DFT results

Pt8LaCa3 [P3m1], neutral missing platinum atom (site 1 of 4), 36-atom supercell, referenced to the pure elements | r²SCAN | formation energy: 1.55 eV
ordered AlAs0.5Sb0.5 [R-3m], bismuth-for-antimony substitution, 1 out of 13 | r²SCAN | substitution energy: 0.34 eV
Ga4NiCo2Ir(10-10) surface [R-3m], 4.7 Å slab | HSE (remark: doubtful) | work function: 4.43 eV
ordered Si1.5Ge0.5C(110) surface [Pmn21], 8.9 Å slab | GGA-PBEsol | density of states within about 0.2 eV of the Fermi level: 0.209 states/eV per atom
Co4La2Ge3P [P4mm], potassium-for-lanthanum substitution (next to 8 Co, 6 Ge, 4 La and 4 P), 1 out of 6 | GGA-PBEsol | lattice constant a: 3.958 Å | lattice constant c: 10.38 Å | mean distance from the doped site to its 22 nearest neighbours: 3.393 Å | change in volume per atom: 0.743 %
VHf2S4Se2 [C2/m] | DFT-LDA | magnetic moment: 0.12 μB per atom
ordered CdS0.625Te0.375 [Cm], neutral missing sulfur atom (site 4 of 5), 32-atom supercell, referenced to the pure elements | HSE | formation energy: 2.95 eV
Rh2Ti2La [I4/mmm] | r2SCAN+SOC | density of states within about 0.4 eV of the Fermi level: 0.884 states/eV per atom
WTiO5 [Cm] | PET-OMat-S (machine-learned potential) | shear modulus (Hill average): 58.13 GPa | Young's modulus (Hill average): 155.2 GPa | Poisson's ratio (Hill average): 0.335 | longitudinal speed of sound in a polycrystal: 6.564 km/s | transverse speed of sound in a polycrystal: 3.267 km/s | elastic Debye temperature: 457.5 K
Al2Ti [I4/mmm], lead-for-aluminum substitution, 1 out of 18 | TM (remark: doubtful: it includes the strain energy of another functional's geometry) | substitution energy: 1.57 eV
ordered MoSe0.5Te1.5, neutral missing tellurium atom (site 2 of 3) in a sheet, 36-atom host supercell | HSE12 | density of states within about 0.4 eV of the Fermi level: 0.117 states/eV per atom
Mn2AuN [R-3m], (11-20) surface, 5.7 Å film | r²SCAN | magnetic moment: 1.60 μB per atom